| formula | symmetry | case | functional | remark | result |
|---|---|---|---|---|---|
| YCo$_{2}$Si$_{2}$ | I4/mmm | at the lattice parameters of Co$_{2}$HfSi$_{2}$ | GGA-PBE | - | average nearest-neighbour interatomic distance 2.351 angstrom; mean bond length between the Y site and its 16 nearest neighbours 2.969 angstrom |
| Nb3V3SnGe | Pmm2 | -2.4% uniaxial strain along [010], other dimensions held | GGA-PBE | - | average nearest-neighbour interatomic distance 2.511 angstrom; shortest bond length from Sn to its first coordination sphere 2.799 angstrom; maximum first-shell bond length around tin 2.867 angstrom |
| In2Ga2AlAs5 | R3m | +3% biaxial strain in the (0001) plane, other dimensions held | GGA-PBEsol | - | average nearest-neighbour interatomic distance 2.535 angstrom; shortest bond length from As to its first coordination sphere 2.472 angstrom; maximum first-shell bond length around arsenic 2.663 angstrom |
| Sn$_{2}$GeTe$_{3}$ | P$\bar{3}$m1 | +2% biaxial strain parallel to (0001), zero out-of-plane strain | GGA-PBEsol | - | average nearest-neighbour interatomic distance 3.098 angstrom; shortest bond length from Te to its first coordination sphere 3.025 angstrom; maximum first-shell bond length around tellurium 3.176 angstrom |
| AlInPSb | P3m1 | at the lattice parameters of GaAlPSb | GGA-PBEsol | - | average nearest-neighbour interatomic distance 2.413 angstrom; mean bond length between the In site and its 4 nearest neighbours 2.547 angstrom |
| FeNiPBr | - | sheet | GGA-PBEsol | - | average nearest-neighbour interatomic distance 2.194 angstrom; z$_{max}$ − z$_{min}$ of the atomic positions 2.778 angstrom; a 3.469 angstrom; lattice parameter b 3.709 angstrom; mean bond length between the Ni site and its 8 nearest neighbours 2.422 angstrom |
| Nb$_{2}$TaCN$_{2}$ | C2 | +3.6% biaxial strain parallel to (100), zero out-of-plane strain | LDA | - | average nearest-neighbour interatomic distance 2.226 angstrom; shortest bond length from N to its first coordination sphere 2.220 angstrom; maximum first-shell bond length around nitrogen 2.309 angstrom |
| PbS | - | sheet | GGA-PBE | - | average nearest-neighbour interatomic distance 2.693 angstrom; z$_{max}$ − z$_{min}$ of the atomic positions 1.442 angstrom; a 3.939 angstrom; mean bond length between the Pb site and its 3 nearest neighbours 2.693 angstrom |
| ordered Sn$_{0.125}$Si$_{0.875}$C | Pm | +1.5% biaxial strain parallel to (001), zero out-of-plane strain | GGA-PBE | - | average nearest-neighbour interatomic distance 1.917 angstrom; shortest bond length from Sn to its first coordination sphere 2.089 angstrom; maximum first-shell bond length around tin 2.149 angstrom |
| SrBaHfTiO6 | P4/mmm | on the lattice of SrBaHfZrO6 | r²SCAN | - | average nearest-neighbour interatomic distance 2.213 angstrom; mean bond length between the Ti site and its 6 nearest neighbours 2.053 angstrom |
| hexagonal Gd$_{2}$O$_{3}$ | P$\bar{3}$m1 | uniaxially strained by -4.5% along [1$\bar{1}$00], zero transverse strain | GGA-PBEsol | - | average nearest-neighbour interatomic distance 2.245 angstrom; shortest bond length from Gd to its first coordination sphere 2.188 angstrom; maximum first-shell bond length around gadolinium 2.564 angstrom |
| ordered Sc$_{0.75}$In$_{0.25}$N | P$\bar{4}$3m | +1% biaxial strain parallel to (111), zero out-of-plane strain | GGA-PBE | - | average nearest-neighbour interatomic distance 2.134 angstrom; shortest bond length from N to its first coordination sphere 2.121 angstrom; maximum first-shell bond length around nitrogen 2.217 angstrom |
| V$_{5}$TaN$_{6}$ | P$\bar{6}$m2 | at the lattice parameters of TaW$_{5}$N$_{6}$ | GGA-PBE | - | average nearest-neighbour interatomic distance 2.195 angstrom; mean bond length between the V site and its 6 nearest neighbours 2.190 angstrom |
| GeSb2Se4 | - | sheet, -1% uniaxial strain in its plane, at right angles to a shortest lattice vector | rev-vdW-DF2 | - | average nearest-neighbour interatomic distance 2.774 angstrom; z$_{max}$ − z$_{min}$ of the atomic positions 10.56 angstrom; shortest bond length from Sb to its first coordination sphere 2.786 angstrom; maximum first-shell bond length around antimony 2.998 angstrom; resulting in-plane strain in the transverse direction 0.306 % |
| PbPS$_{3}$ | - | sheet, biaxial strain ε$_{∥}$ = +4% | GGA-PBE | - | average nearest-neighbour interatomic distance 2.257 angstrom; z$_{max}$ − z$_{min}$ of the atomic positions 3.420 angstrom; shortest bond length from S to its first coordination sphere 2.058 angstrom; maximum first-shell bond length around sulfur 2.058 angstrom |
| Bi$_{2}$SnSe$_{2}$Te$_{2}$ | - | sheet | rVV10 | - | average nearest-neighbour interatomic distance 3.023 angstrom; z$_{max}$ − z$_{min}$ of the atomic positions 11.39 angstrom; a 4.324 angstrom; mean bond length between the Bi site and its 6 nearest neighbours 3.114 angstrom |
| NiAs-type MoN | P6$_{3}$/mmc | uniaxially strained by +3% along [1$\bar{1}$00], zero transverse strain | GGA-PBE | - | average nearest-neighbour interatomic distance 2.193 angstrom; shortest bond length from N to its first coordination sphere 2.193 angstrom; maximum first-shell bond length around nitrogen 2.201 angstrom |
| WTiO$_{5}$ | Pmc2$_{1}$ | [001], [010] shear strain component = +2.25% | GGA-PBEsol | - | average nearest-neighbour interatomic distance 1.790 angstrom; shortest bond length from W to its first coordination sphere 1.720 angstrom; maximum first-shell bond length around tungsten 1.881 angstrom |
| ordered Sr$_{0.5}$Ca$_{0.5}$O | P$\bar{6}$m2 | uniaxially strained by +2% along [1$\bar{1}$00], zero transverse strain | GGA-PBEsol | - | average nearest-neighbour interatomic distance 2.460 angstrom; shortest bond length from Ca to its first coordination sphere 2.439 angstrom; maximum first-shell bond length around calcium 2.476 angstrom |
| ordered Hg$_{0.5}$Zn$_{0.5}$Br$_{2}$ | - | sheet, at the lattice parameters of HgZnCl$_{4}$ | GGA-PBE | - | average nearest-neighbour interatomic distance 2.659 angstrom; z$_{max}$ − z$_{min}$ of the atomic positions 3.339 angstrom; mean radius of the first coordination shell around the bromine site 2.675 angstrom |
| NiPt$_{2}$IrSi$_{4}$ | Pm | +1% biaxial strain parallel to (010), zero out-of-plane strain | GGA-PBEsol | - | average nearest-neighbour interatomic distance 2.378 angstrom; shortest bond length from Pt to its first coordination sphere 2.415 angstrom; maximum first-shell bond length around platinum 2.929 angstrom |
| AlInCdO$_{4}$ | R3m | uniaxially strained by +2% along [11$\bar{2}$0], zero transverse strain | GGA-PBEsol | - | average nearest-neighbour interatomic distance 2.005 angstrom; shortest bond length from Al to its first coordination sphere 1.850 angstrom; maximum first-shell bond length around aluminum 1.942 angstrom |
| ordered In$_{0.125}$Al$_{0.875}$N | Cm | at the lattice parameters of GaAl$_{7}$N$_{8}$ | GGA-PBEsol | - | average nearest-neighbour interatomic distance 1.875 angstrom; mean bond length between the In site and its 4 nearest neighbours 2.063 angstrom |
| TiZrBa$_{2}$O$_{6}$ | Pmm2 | [001], [100] shear strain component = +0.75% | GGA-PBE | doubtful: the cells may differ in a second way, such as a distortion that only some of them made, so their differences needn't come from the stated change | average nearest-neighbour interatomic distance 2.140 angstrom; shortest bond length from Ba to its first coordination sphere 2.844 angstrom; maximum first-shell bond length around barium 3.099 angstrom |